## Sc4AuZn3 (space group P4/mmm)
PBEsol results
DOS near EF (about ±0.4 eV): 0.802 states/eV per atom

## Ag₂Cu₂Al₃ (space group R3m, no. 160), neutral point defect V_Cu (next to 6 Al and 6 Cu), 28-atom supercell
r2SCAN results
DOS near EF (about ±0.4 eV): 0.273 states/eV per atom

## Sr₅Ca₂ (space group C2/m, no. 12), neutral point defect V_Sr (site 3 of 3), 28-atom supercell
HSE06 results
DOS near EF (about ±0.4 eV): 1.035 states/eV per atom

## La₆Sb₂AsBr₆ (space group P3̄1m, no. 162)
r2SCAN+D3(BJ) results
DOS near EF (about ±0.4 eV): 0.387 states/eV per atom
La₂SbBr₂–La₂AsBr₂ mixing energy (P3̄m1 endmembers as reference): 6.975 meV/atom

## Ti₂VAu (space group P4₂/mmc, no. 131), point defect Mn_Ti, 1 out of 16
HSEsol results
remark: doubtful: the cells may be in different spin or electronic states, so their differences needn't come from the stated change
DOS near EF (about ±0.4 eV): 0.463 states/eV per atom
net spin magnetic moment per cell: 7.95 Bohr magnetons

## Sc2Hf3N4 (space group P-3m1), W substituting for Hf (3-fold site), 1 in 12
HSE06 results
DOS near EF (about ±0.4 eV): 0.199 states/eV per atom

## Ti₆Ir₇Al₁₆ (space group Fm3̄m, no. 225), point defect Cd_Al (13-fold site), 1 out of 16
PBEsol results
remark: doubtful
DOS near EF (about ±0.4 eV): 0.591 states/eV per atom

## Hf4NbC4N (space group R-3m), V substituting for Hf (next to 6 C), 1 in 16
r2SCAN results
DOS near EF (about ±0.4 eV): 0.250 states/eV per atom